Computed values

At the HSE06 hybrid DFT level, Sr-site In (In_Sr) (site 2 of 2) in alpha-strontium metasilicate (substituted fraction x = 1/6) (remark: doubtful: the result may have an error that comes from the set-up or the analysis) shows an average of the 8 shortest interatomic distances from the doping site of 2.713 angstrom.